Computed values

CuGaSeS [Cc, monoclinic] / r²SCAN (remark: signs depend on the cell's orientation) / piezoelectric stress constant (e11): -0.12 C/m2 / piezoelectric stress constant (e12): -0.04 C/m2 / piezoelectric stress constant (e13): -0.05 C/m2 / piezoelectric stress constant (e15): -0.03 C/m2 / piezoelectric stress constant (e24): 0.03 C/m2 / piezoelectric stress constant (e26): 0.02 C/m2
TaIrSe4 [Cm, monoclinic] / r2SCAN+rVV10 and r2SCAN (remark: signs depend on the cell's orientation) / piezoelectric stress constant (e11): -0.03 C/m2 / piezoelectric stress constant (e12): -0.01 C/m2 / piezoelectric stress constant (e13): 0.14 C/m2 / piezoelectric stress constant (e15): -0.03 C/m2 / piezoelectric stress constant (e24): 0.36 C/m2 / piezoelectric stress constant (e26): -0.18 C/m2
Nb3O7F [Cm] / r²SCAN (remark: signs depend on the cell's orientation) / piezoelectric stress constant (e31): -0.17 C/m2 / piezoelectric stress constant (e32): -0.23 C/m2 / piezoelectric stress constant (e33): 1.82 C/m2 / piezoelectric stress constant (e35): 0.00 C/m2
ZnCoAl4O8 [F-43m] / r2SCAN+U and HSE06 (remark: signs depend on the cell's orientation) / piezoelectric stress constant (e14): -0.02 C/m2
TeOF2 [P2_1, monoclinic] / r2SCAN+rVV10 and r2SCAN (remark: signs depend on the cell's orientation) / piezoelectric stress constant (e14): -0.20 C/m2 / piezoelectric stress constant (e16): 0.20 C/m2 / piezoelectric stress constant (e21): 0.15 C/m2 / piezoelectric stress constant (e22): -0.58 C/m2 / piezoelectric stress constant (e23): 0.00 C/m2 / piezoelectric stress constant (e25): -0.47 C/m2
K7TaAs4 [Pmn2_1, orthorhombic] / r2SCAN+rVV10 and r2SCAN (remark: signs depend on the cell's orientation) / piezoelectric stress constant (e15): -0.06 C/m2 / piezoelectric stress constant (e24): 0.09 C/m2 / piezoelectric stress constant (e31): -0.03 C/m2 / piezoelectric stress constant (e32): 0.14 C/m2 / piezoelectric stress constant (e33): -0.30 C/m2
lithium iron(III) pyrophosphate [P2_1, monoclinic] / r2SCAN+U and HSE06 (remark: signs depend on the cell's orientation) / piezoelectric stress constant (e14): 0.14 C/m2 / piezoelectric stress constant (e16): 0.17 C/m2 / piezoelectric stress constant (e21): 0.34 C/m2 / piezoelectric stress constant (e22): 0.15 C/m2 / piezoelectric stress constant (e23): 0.23 C/m2 / piezoelectric stress constant (e25): -0.01 C/m2
silver chromium disulfide [R3m, rhombohedral] / r2SCAN and PBEsol+U (remark: signs depend on the cell's orientation) / piezoelectric stress constant (e15): -0.22 C/m2 / piezoelectric stress constant (e22): -0.36 C/m2 / piezoelectric stress constant (e31): -0.04 C/m2 / piezoelectric stress constant (e33): -0.36 C/m2
stannite CZGS [I-42m, tetragonal] / r²SCAN (remark: signs depend on the cell's orientation) / piezoelectric stress constant (e14): -0.10 C/m2 / piezoelectric stress constant (e36): -0.03 C/m2
SnGe7Te8 [R3m] / r2SCAN+rVV10 and r2SCAN (remark: signs depend on the cell's orientation) / piezoelectric stress constant (e15): -2.61 C/m2 / piezoelectric stress constant (e22): 0.60 C/m2 / piezoelectric stress constant (e31): 0.17 C/m2 / piezoelectric stress constant (e33): -1.83 C/m2
Sr2Ag2TeSF2 [P4mm, tetragonal] / r²SCAN (remark: signs depend on the cell's orientation) / piezoelectric stress constant (e15): 0.05 C/m2 / piezoelectric stress constant (e31): 0.01 C/m2 / piezoelectric stress constant (e33): 0.05 C/m2
BiMg2ScO6 [R3, rhombohedral] / r²SCAN (remark: signs depend on the cell's orientation) / piezoelectric stress constant (e11): 0.00 C/m2 / piezoelectric stress constant (e14): -0.01 C/m2 / piezoelectric stress constant (e15): -0.16 C/m2 / piezoelectric stress constant (e22): -0.16 C/m2 / piezoelectric stress constant (e31): 0.43 C/m2 / piezoelectric stress constant (e33): 0.48 C/m2